formula & functional & result \\
\hline
wurtz-stannite Cu$_2$MgSiSe$_4$(110)/hexagonal ZnO(10-10) junction & r²SCAN+rVV10 & work of separation 0.73 J/m^2; shortest nearest-neighbor distance across the interface 1.86 Å; dipole-induced potential shift at the interface 0.04 eV \\
tetragonal Ti$_3$Ge(110)/tetragonal PdHg(101) junction & r²SCAN+rVV10 & work of separation 2.66 J/m^2; shortest nearest-neighbor distance across the interface 2.49 Å; contact potential V$_c$ -1.01 eV \\
P63/mcm Ti5Si3(0001) on Fm-3m Ir(111) & r²SCAN+rVV10 & work of separation 5.69 J/m^2; shortest nearest-neighbor distance across the interface 2.41 Å; contact potential V$_c$ -2.52 eV \\
NiAl(110) on CoSi(110) (FeSi structure) & r²SCAN+rVV10 & work of separation 2.97 J/m^2; adhesion energy W$_{ad}$ (capped at twice the metal's surface energy) 2.97 J/m^2; angle of contact 61 °; interfacial separation 1.56 Å \\